Computed values

MoZrHfO6 (space group P1) by SCAN+rVV10 → net spin moment 0.2 μ_B/atom
Fe2HfSr3O9 (space group P-3m1) by PBEsol+U → net spin moment 0.5 μ_B/atom
ZnVO3 (space group Pnma), (001) surface, 5.0 Å film by DFT (r2SCAN) → net spin moment 0.2 μ_B/atom
NbRuO4 (space group I4_1md) by DFT (r2SCAN) → net spin moment 0.2 μ_B/atom
LaCoPO (space group P4/nmm), (100) surface, 3.9 Å film by vdW-DF-C09 → net spin moment 0.0 μ_B/atom
Rh2DySi2 (space group I4/mmm) by DFT (r2SCAN) → net spin moment 1.0 μ_B/atom
Al3Co4Fe (space group P4/mmm) by DFT (r2SCAN) → net spin moment 0.7 μ_B/atom
SnMn3 (space group P6_3/mmc) by DFT (r2SCAN) → net spin moment 2.8 μ_B/atom
Cu8Co (space group Immm) by DFT-PBEsol → net spin moment 0.1 μ_B/atom
Mn4Co8SnPb3 (space group Pm-3m) by DFT-PBEsol → net spin moment 1.3 μ_B/atom
Sr2Ni3, (100) film, about 8 Å thick, with Eu for the outermost Sr by DFT-PBEsol → net spin moment 1.3 μ_B/atom
Fe4Pt5Ni (space group P4/mmm), (110) surface, 7.6 Å film by HISS (remark: doubtful: the cells may be in different spin or electronic states, so their differences needn't come from the stated change) → net spin moment 1.6 μ_B/atom
CsNpCuS3 (space group Cmcm) by DFT (LDA) → net spin moment 0.5 μ_B/atom
MoYO3(001) slab (space group Pnma), 10.4-Å-thick slab by DFT (LDA) (remark: not the ground state) → net spin moment 0.3 μ_B/atom
Co5Nb(100) slab (space group Cmmm), 7.1-Å-thick slab by SCAN+rVV10 → net spin moment 1.2 μ_B/atom
Al2Fe3B2(100) slab (space group Cmmm), 5.8-Å-thick slab by DFT-PBEsol → net spin moment 0.5 μ_B/atom